First-principles data

Q: What does r²SCAN+rVV10 give for tetragonal Ba2 Bi2 S3 Te2 (P-4m2)?
A: The magnetization M is 0.00 μ_B/atom.

Task: estimate the the RPA on formation and cohesion (on PBEsol's orbitals) result for tetragonal Al1 Na1 Se2 (I4/mcm).
Answer: formation energy E<sub>f</sub> at the RPA level -1.24 eV/atom and RPA atomization energy per atom 3.44 eV/atom